1. CuFe2Ge2 (Pmma, #51): r²SCAN root-mean-square displacement of Fe along one axis at 0 K 0.040 Å, root-mean-square displacement of Cu along one axis at 0 K 0.046 Å, root-mean-square displacement of Ge along one axis at 0 K 0.041 Å
2. CoCuP2O7 (P1, #1): r2SCAN+U and HSE06 (remark: signs depend on the cell's orientation) piezoelectric constant e31 0.27 C/m², piezoelectric constant e32 -0.93 C/m², piezoelectric constant e33 0.78 C/m², piezoelectric constant e34 -0.02 C/m², piezoelectric constant e35 0.11 C/m², piezoelectric constant e36 -0.70 C/m²
3. SbSiTe3 (R-3, #148), 300 K: r2SCAN+rVV10 median group speed of heat-carrying modes in the direction of best heat conduction 1.3 km s⁻¹, median heat-carrier lifetime in the most thermally conductive direction 19 ps
4. In2C3N6 (R-3c, #167): r²SCAN high-frequency dielectric constant 3.82, ionic part of the relative permittivity 5.11, refractive index 1.95, birefringence 0.583, reflectance R (hν < Eg) 0.104, electronic polarizability αe 17.9 Å³ per formula unit
5. ZrSrGeO5 (C2/c, #15): r²SCAN average volume per atom 14 A^3/atom
6. Pd2NiAgO6 (C2/m, #12), 600 K: r2SCAN+U median phonon group velocity (heat-carrying modes, minimum-κ direction) 1.6 km s⁻¹, median lifetime of heat-carrying phonons along the direction of lowest thermal conductivity 3.7 ps
7. wurtsalt ZrZnN2, conduction electrons: r2SCAN + SOC thermoelectric power (TEP) at 900 K with doping of 1e+18 per cubic centimetre -848 μV/K, thermoelectric power (TEP) at 900 K with doping of 1e+19 per cubic centimetre -650 μV/K, thermoelectric power (TEP) at 900 K with doping of 1e+20 per cubic centimetre -452 μV/K, thermoelectric power (TEP) at 900 K with doping of 1e+21 per cubic centimetre -253 μV/K
8. AlInF6 (R-3, #148): r²SCAN mean onsite force constant of the indium atoms 348 N/m, mean onsite force constant of the aluminum atoms 381 N/m, mean onsite force constant of the fluorine atoms 154 N/m